Formula & Symmetry & System & Theory & Remark & Result \\
\hline
beta-Si3N4 & P63/m & Al on Si's site next to interstitial H, net spin 0 μB at charge 0 and 1 μB at charge -1, in a metastable form at charge -1 & r2SCAN & one charge is never the lowest (negative U); one charge would lose its carrier to a band; such barriers missed their lab check, and real ones can be far lower & classical barrier for hole capture at charge state -1 (configuration-coordinate diagram) 1.43 eV \\
amorphous In-Zn-O with In:Zn = 1:3 & - & O atom (bonded to 1 In and 3 Zn; 2.80 Å from the defect) at interstitial H (charge +1; as a hydroxyl; nearest metals Zn at 2.3 Å, Zn at 2.4 Å, In at 2.7 Å, Zn at 2.9 Å and Zn at 3.2 Å) & HSE06 on r2SCAN geometries & such values missed their lab check; a learned potential made the glass; includes a lasting rearrangement of the glass & C_Q (e²qQ/h) of ¹⁷O 2.59 MHz \\
hydroxylated monoclinic HfO2(-111), with 2.3 terminal OH, 2.3 bridging OH and 2.3 H2O per nm² & - & N atom (in C6H19HfN3; bonded to H, 2 C and Hf; donating an H bond to O) of reacted Hf(NMe2)4 (split into C6H19HfN3 (with H from the slab, on Hf and O) and C2H7N (with H from the slab, with no bond to the surface)), coverage 0.76 per nm² & HSE06 ΔSCF on r2SCAN+rVV10 geometries & its lab check passed, but had no case like this; other products may be lower & E$_B$(N 1s) (adsorbate-free surface E$_{vac}$ = 0, calibrated to one experimental line) 404.98 eV \\
BN & F-43m & O on N's site next to O on N's site, charge 0, Cs symmetry & r2SCAN & - & mean bond length d_O–B over 3 bonds of the defect O that forms the shortest single O–B contact 1.479 Å; avg. O–B separation (3 B neighbours, O of the defect more distant from its closest B) 1.541 Å; net spin magnetic moment 0 μ_B \\
CN$_4$Si$_2$ & #41 & vanadium atom occupying a C lattice site & r2SCAN with HSE06 band edges & this method missed its lab check on levels & zero-phonon line for electron capture in charge state +1 3.29 eV; d$_{FC}$ (electron capture, initial charge state +1) 0.87 eV; average phonon energy for electron capture in charge state +1 100 meV; classical nonradiative multiphonon (NMP) barrier for electron capture in charge state +1 1.67 eV; spectral width of the emission at T = 300 K (e⁻ capture, initial q = +1) 0.71 eV \\
3C-CSi & #216 & Au atom occupying a Si lattice site, 3C polytype, charge +2, spin 1/2, about C3v symmetry, nucleus: C with 4 Si at 1.87 to 1.89 Å, 2.93 Å from the atom with the most spin, mean of 3 alike & PBEsol on HSE06 geometries & - & carbon-13 contact hyperfine coupling 9.01 MHz; dipolar part of the ¹³C hyperfine interaction, (A∥ − A$_{iso}$)/2 4.08 MHz; Voronoi spin population of the atom 0.037 electrons \\
B$_2$Zr & #191 & Ca impurity, rich limits set by the pure elements or spontaneous vacancies, ignoring other compounds & r2SCAN & this method missed its lab check; may not be converged with the cell's size; this route is in doubt & activation energy for Zr-vacancy-mediated diffusion at equilibrium under Zr-rich conditions, referenced to the most stable site 11.22 eV; equilibrium E$_a$ for Zr-vacancy-assisted diffusion from the ground-state site, B-rich 8.02 eV \\
Y atom inserted into amorphous Si$_2$N$_2$O & - & mean over cells' lowest sites & HSE06 on r2SCAN geometries & not checked against measurements; a learned potential made the glass; the guest binds to a flaw of the glass in some cells; a charge between them is left out, as it didn't stay on the guest & transition level ε(+3/+1) measured from the VBM 1.14 eV \\
bare (100) surface of TiN & - & ordered monolayer of the alcohol C12H26O (R-OH → RO* + ½ H2, R = dodecyl), 3.2 molecules per nm², 2 per cell & optB88-vdW on rev-vdW-DF2 geometries & not checked against measurements & energy change per molecule on reaction of the gas with the uncoated surface (negative if energy is released) -2.76 eV \\
aqueous H$_2$O$_2$ + NH$_3$ oxidation of the Ge–H bond of GeH$_3$-H & - & 3 further explicit waters, etchant at 1 mol/L, its parts already together, one-step oxidation & r2SCAN-D4/SMD//B3LYP-D4 & this method missed its lab check; the change with temperature is unreliable; B3LYP-D4 and ωB97M-V disagree, so the saddle may be misplaced; ωB97M-V's barriers for Ge and SiGe are far above those from measured etch rates & common logarithm of the transition-state theory (TST) rate per bond per second with 1 molar pre-associated etchant at 80 °C -2.8 \\
wurtzite GaN & #186 & Mn–Cd complex (Mn$_{\mathrm{Ga}}$–Cd$_{\mathrm{Ga}}$), charge +1, spin 1, about Cs symmetry, nucleus: Ga with 4 N at 1.92 to 2.03 Å, 3.2 Å from the atom with the most spin, mean of 2 alike & r2SCAN on HSE06 geometries & the isotropic part lacks core polarization; in a test radical the isotropic part was over 25% off the all-electron value & isotropic hf interaction constant a of ⁶⁹Ga 28.8 MHz; dipolar hyperfine coupling T(⁶⁹Ga) (A∥ = A$_{iso}$ + 2T) 2.24 MHz \\
gaseous LiBr & - & name: lithium bromide & G0W0@ωB97X-D3(BJ)//ωB97X-D3(BJ) & - & IE of occupied level 1, numbered from the top with degenerate levels merged 9.2 eV \\
clean (100) surface of MgO & - & ligand transfer O* + TaF5 → O-TaF4* + F*, which hands F to a top Mg atom (originally bonded to 5 O), 1.41 nm² cell & rev-vdW-DF2//r2SCAN+rVV10 & not checked against measurements; a halogen has also taken the site of a surface O & product energy relative to the isolated reactants, at the most favourable site found -3.40 eV \\
amorphous SiO$_2$ with a surface OH density of 4.1 nm⁻² & - & band of the C-C stretch of CH2 bonded to C and Si (mixed with the C-C stretch of CH3 bonded to C; rock of CH3 bonded to C; one mode per cell) at the reacting site before the step O-H* + O-Si(nPr)Cl2* → (O)2Si(nPr)Cl* + HCl (earlier: Si(nPr)Cl3 binds at O-H and loses Cl as HCl), 1.5 nm² cell & PBEsol & not checked against measurements; one small patch, and a learned potential made the glass & out-of-plane IR intensity per cell 0.0 km/mol \\
Cu2O & Pn-3m & Mg on Cu's site, net spin 1 μB at charge 0 and 0 μB at charge -1, in a metastable form at charge 0 & HISS & from an extrapolated curve; such barriers missed their lab check, and real ones can be far lower & E$_b$,n (classical, CC diagram, q = 0 before capture) 0.20 eV \\
(0001)-oriented wurtzite Ga$_{0.67}$Sc$_{0.33}$N between short-circuited carbon-terminated TaC(111) electrodes & - & 8 cation planes thick, ordered alloy with zigzag chains of the rarer cation, rock-salt TaC strained to fit the film, abrupt single-domain model & r2SCAN+rVV10 & this method missed its lab check; includes any change in the interface's bonding & electron barrier change ΔΦ$_n$ upon polarization switching (away from the electrode minus toward it) -0.33 eV; effective interfacial screening length -0.012 Å \\
(Sr, Ge)-codoped w-AlN with Sr on 25% and Ge on 25% of cation sites & - & stress-free, one quasi-random Al24Sr12Ge12N48 cell & r2SCAN+rVV10 & - & mean q$_B$(Al) 2.48 e; mean q$_B$(Sr) 1.44 e; mean q$_B$(Ge) 1.98 e; mean q$_B$(N) -2.09 e \\
reaction (CH$_3$)$_3$CNH$_2$* → CH$_3$C(CH$_2$)(CH$_3$)NH$_2$* + H* on Ru(0001) precovered with 0.6 p-cymene per nm² & - & 1.59 nm² cell, cymene: p-cymene & rev-vdW-DF2 & this method missed its lab check on clean surfaces' barriers; the clean surface's cell may differ in width & transition-state energy relative to that on the clean surface, both referenced to the gas phase 0.26 eV \\
Br atom transfer from adsorbed SiBrI to the Si-terminated Mo$_5$Si$_3$(110) surface, leaving SiI* & - & - & r2SCAN+rVV10//rev-vdW-DF2 & the same calculation in rev-vdW-DF2 missed its lab check & activation barrier relative to the adsorbed reactant 0.66 eV \\
hydrogen interstitial close to the amorphous Al$_2$O$_3$/amorphous Si$_3$N$_4$ interface & - & 2.4 Å into the amorphous Si3N4 from interface 2, bonded to 1 N at charge +1, bonded to 1 Si at charge -1 & HSE06 & one site in one model; a metastable level; not converged with the cell's size; this method missed its lab check & vertical charge transition level above the VBM of amorphous Si$_3$N$_4$ (charge 0 → -1) 1.47 eV; structural relaxation energy after vertical charging, q = 0 to q = -1 0.91 eV; ΔQ = (Σ m$_i$ ΔR_i²)^½ between charge states 0 and -1 1.8 amu^½ Å \\
amorphous In-Ga-O with In:Ga = 1:1 & - & In atom (with a share of the trapped electrons; neighbours O at 2.07, 2.18, 2.28 and 2.38 Å; nearest metal Ga at 2.72 Å; 1.48 Å from the defect) at an O vacancy holding one H (charge -1; as H on metal; the missing O was bonded to 1 In and 3 Ga; nearest metals In at 1.5 Å, Ga at 1.7 Å, Ga at 2.1 Å, Ga at 2.7 Å and Ga at 3.0 Å) & LAK on r2SCAN geometries & such values missed their lab check, which had only other elements; a learned potential made the glass; metals trap two of the electrons, and in HSE06 such forms are almost never as stable as charge +1; includes a lasting rearrangement of the glass & ¹¹⁵In C_Q -417 MHz; η$_Q$ 0.67 \\
fluorine-on-oxygen substitutional defect in amorphous indium-gallium-zinc oxide (In:Ga:Zn molar ratio of 1:3:2) & - & - & DD-PBE0 & a learned potential made the glass; not checked against measurements; the sites that gave a value needn't be typical & σ(ΔE$_{rxn}$) over sites for filling V_O from ½F$_2$ (q = 0 → +1, E$_F$ = E$_C$) 0.34 eV \\
the gas-phase protolysis Ru(acac)2(CO)2 + CH3CH(CH3)OH → Ru(CH3CH(CH3)O)(acac)(CO)2 + Hacac & - & Hacac: acetylacetone (enol), acac: acetylacetonate & PW6B95-D3(BJ)//ωB97X-D3(BJ) & the same calculation in ωB97M-V missed its lab check on transition metals' reaction enthalpies & Δ$_r$H(298 K) 132.7 kJ mol⁻¹ \\
reaction SiH$_3$CH$_3$* → SiH$_2$CH$_3$* + H* on Si-terminated PtSi(011) (axes b < a < c) precovered with 15.8 Si per nm² & - & 1.58 nm² cell & optB88-vdW//rev-vdW-DF2 & the same calculation in rev-vdW-DF2 missed its lab check on clean surfaces' barriers; the surface itself rearranges; the layer rearranges into a lower form than its reference; an adsorbed state may be short-lived; the search may have missed a lower arrangement of the layer & reverse activation barrier from the separately adsorbed products 2.29 eV \\
a-InGaZnO$_4$ (cooling rate 3 K/ps) & - & hydroxyl's O at interstitial H (charge -1; with two electrons trapped on metals) & HSE06 on r2SCAN geometries & such values missed their lab check; a learned potential made the glass; some sites may ionize in a larger cell; some sites aren't minima in HSE06; most sites include a lasting rearrangement of the glass; most sites are probably less stable than at charge +1 & site-averaged magnitude of C_Q for ¹⁷O coordinated to 1 In and 1 Zn (4 sites) 5.97 MHz \\
individual Re atom on the (0001) surface of Ti & - & unreacted with the surface & RPBE & the same calculation in r2SCAN+rVV10 missed its lab check; the slab's magnetism may be an artefact & adatom binding energy E$_b$, free-atom reference (positive = bound) 5.89 eV \\
argutite (GeO$_2$) & - & Cd atom occupying a Ge lattice site, charge -1, spin 1/2, about D2h symmetry, nucleus: Ge with 6 O at 1.87 to 1.91 Å, 5.76 Å from the atom with the most spin, mean of 2 alike & DD-PBE0 on HSE06 geometries & the sign means little, as η is near 1 & nuclear quadrupole coupling constant C$_Q$ of ⁷³Ge -19.6 MHz \\
oxygen in-diffusion at Rh(111) & - & the most weakly bound atom of an adsorbed layer of 5.3 O atoms/nm² (3 per cell), with the others left on the surface, from its most stable site up to 2.15 Å deep to that 2.15 to 4.3 Å deep & rev-vdW-DF2 & not checked against measurements; not the effective barrier, as the route passes a lower minimum that would trap the atom & saddle-point energy relative to the initial site, ZPE not included 2.47 eV \\
Al & #225 & random distribution of Ge on the Al sublattice, 25.0 per 100 lattice sites & LDA on PBEsol geometries & - & electronic density of states at the Fermi energy, N(E$_F$) 0.41 states/(eV atom) \\
bare amorphous Al$_2$O$_3$ & - & one impact of a neutral 25 eV H atom, incident along the normal, on a line that passes 0.79 Å from O 0.6 Å below the top and 0.88 Å from Al 1.2 Å below the top, slab at 0 K, at the moment of the greatest force on the projectile & r2SCAN molecular dynamics & the slab is thin for this impact; one trajectory, not a mean; a learned potential made the glass & depth z of the projectile (z = 0 at the topmost host atom, z > 0 below) 5.10 Å \\
Mo(110) (clean surface) & - & C atom (bonded to H and 2 C, and to Mo of the surface) of intact adsorbed RuCp2, coverage 0.89 per nm² & r2SCAN ΔSCF on r2SCAN+rVV10 geometries & its lab check passed, but had no case like this; partly dissociated, with a bond stretched by over 18% & binding energy of the C 1s photoemission line (zero at the Fermi level, calibrated using one measured line) 283.89 eV \\
reaction Ni(iPr-amd)* → Ni* + iPr-amd* on Al-terminated Ni2Al3(10-11) & - & iPr-amd: N,N'-diisopropylacetamidinate & harmonic transition-state theory on optB88-vdW//rev-vdW-DF2 & the same calculation in rev-vdW-DF2 missed its lab check on barriers & base-10 logarithm of the forward reaction rate constant in s⁻¹ at 200 °C 2.6; base-10 logarithm of the forward reaction rate constant in s⁻¹ at 300 °C 4.4; base-10 logarithm of the forward reaction rate constant in s⁻¹ at 400 °C 5.7; log₁₀(k_−1/s⁻¹), reverse step, per site with θ = 1 for each reacting adsorbate, T = 300 °C 2.7 \\